NaLi2CrO4 [I-42m], (100) surface, 10.0 Å film; r2SCAN meta-GGA; maximum atom-resolved spin moment 0.867 μB
Ir2InO6 (11-20) [P-31m, #162], slab thickness = 5.1 Å; HISS; maximum atom-resolved spin moment 0.680 μB
Fe5Co3PdNi (110) [P4mm, #99], slab thickness = 7.6 Å; DFT (PBEsol); maximum atom-resolved spin moment 2.989 μB
AgCrTiS4 [I2_12_12_1, #24]; DFT-LDA (remark: doubtful: the moment doesn't fit the electron count, so bands are partly filled on this k-mesh); maximum atom-resolved spin moment 3.044 μB